Computed values

Q: What does r²SCAN+rVV10 give for tetragonal Ba8PdBi5 [I-4]?
A: The Ba 5d partial density of states at the Fermi level per eV per Ba atom is 0.29, the Pd 4d partial density of states at the Fermi level per eV per Pd atom is 0.11, the Bi 6s partial density of states at the Fermi level per eV per Bi atom is 0.006 and the Bi 6p partial density of states at the Fermi level per eV per Bi atom is 1.53.

Task: estimate the r2SCAN result for MnZn6 [R-3m].
Answer: Mn 3d partial density of states at the Fermi level per eV per Mn atom 0.58 and Zn 3d partial density of states at the Fermi level per eV per Zn atom 0.006

Task: estimate the r2SCAN result for Y2PtN2 [I4/mmm].
Answer: Y 4d partial density of states at the Fermi level per eV per Y atom 0.033, Pt 5d partial density of states at the Fermi level per eV per Pt atom 0.048 and N 2p partial density of states at the Fermi level per eV per N atom 0.048

Task: estimate the r2SCAN result for hexagonal Hf6RhAl2 [P-62m].
Answer: Hf 5d partial density of states at the Fermi level per eV per Hf atom 0.99, Rh 4d partial density of states at the Fermi level per eV per Rh atom 0.35 and Al 3p partial density of states at the Fermi level per eV per Al atom 0.27

Q: What does r2SCAN give for orthorhombic FeGaGe [Fddd]?
A: The Fe 3d partial density of states at the Fermi level per eV per Fe atom is 0.84, the Ga 4s partial density of states at the Fermi level per eV per Ga atom is 0.063, the Ga 4p partial density of states at the Fermi level per eV per Ga atom is 0.19, the Ge 4s partial density of states at the Fermi level per eV per Ge atom is 0.051 and the Ge 4p partial density of states at the Fermi level per eV per Ge atom is 0.23.

Q: What does r2SCAN give for Nb14WFe [Cmmm]?
A: The Nb 4d partial density of states at the Fermi level per eV per Nb atom is 0.99, the W 5d partial density of states at the Fermi level per eV per W atom is 0.62 and the Fe 3d partial density of states at the Fermi level per eV per Fe atom is 1.04.

Q: What does r2SCAN give for LaY3Pd2 [Pmc21]?
A: The La 5d partial density of states at the Fermi level per eV per La atom is 1.19, the La 4f partial density of states at the Fermi level per eV per La atom is 0.096, the Y 4d partial density of states at the Fermi level per eV per Y atom is 1.01 and the Pd 4d partial density of states at the Fermi level per eV per Pd atom is 0.15.

Q: What does r2SCAN give for trigonal Ti3NbGa2 [P-3m1]?
A: The Ti 3d partial density of states at the Fermi level per eV per Ti atom is 0.91, the Nb 4d partial density of states at the Fermi level per eV per Nb atom is 0.81, the Ga 4s partial density of states at the Fermi level per eV per Ga atom is 0.014 and the Ga 4p partial density of states at the Fermi level per eV per Ga atom is 0.15.